compound  system  theory  remark  standard deviation over sites of the formation energy (charge -1) [eV]
oxygen vacancy containing a single hydrogen atom, amorphous InGaZnO4, 270 K/ps cooling  EF at the CBM, chemical potentials referenced to ½O2 and ½H2  DD-PBE0  a learned potential made the glass; not checked against measurements; some of its traps are shallow in r2SCAN, and may ionise in a larger cell; at some sites another trap is over 1 eV lower  0.58